Q: What does TASK give for H_i close to the Si(110)–SiO2 boundary (interface 2, 3.4 Å deep in Si, 2 bonded Si neighbours when charged +1, 1 when charged -1) (remark: one site in one model; its depth differs with its charge; the same calculation in HSE06 missed its lab check)?
A: The transition level above valence band of Si (+1/-1) is 0.76 eV.

Q: What does DFT-HSE06 give for interstitial H near the interfaces of the HfO2/SiO2 stack on Si(110) (2.7 Å into the amorphous SiO2 from interface 3, the second interface of SiO2 with HfO2, bonded to 1 O at charge +1, bonded to 1 Hf at charge -1) (remark: one site in one model; one charge is only metastable; its depth differs with its charge; this method missed its lab check)?
A: The transition level above valence band of Si (0/-1) is -0.02 eV, the transition level below conduction band of Si (0/-1) is 1.14 eV, the transition level above valence band of amorphous HfO2 (0/-1) is 2.57 eV, the transition level below conduction band of amorphous HfO2 (0/-1) is 2.98 eV, the transition level above valence band of amorphous SiO2 (0/-1) is 3.40 eV and the transition level below conduction band of amorphous SiO2 (0/-1) is 4.07 eV.